Computed values

r2SCAN run on a-InGaZnO4 (cooling rate 3 K/ps), O atom (bonded to 1 In and 2 Zn; 3.64 Å from the defect) at an O vacancy holding one H (charge +1; as H on metal; the missing O was bonded to 1 In and 2 Ga; nearest metals Ga at 1.5 Å, Ga at 2.0 Å, In at 2.5 Å, In at 3.2 Å and Ga at 3.6 Å) (remark: such values missed their lab check; a learned potential made the glass; includes a lasting rearrangement of the glass; the sign means little, as η is near 1) finished: ¹⁷O quadrupole coupling constant (C_Q) = 1.91 MHz, EFG asymmetry parameter η = 0.95